Computed values

TASK predicts that V_S + H near the interface of amorphous Al2O3 on single-layer MoS2 (defect depth 1.5 Å from interface 1, host monolayer MoS2) (remark: one site in one model; shallow levels aren't counted; the passivant doesn't stay bonded at the defect; its depth differs with its charge) has a thermodynamically stable charge state for a Fermi energy at the VBM of single-layer MoS2 of 1 e and a stable defect charge at E_C − E_F = 0 in 1L MoS2 of -1 e.